Calculations on the tin silicide SnSi₅ (C2/m) with GFN1-xTB (tight binding) yield a bulk modulus of 77 GPa.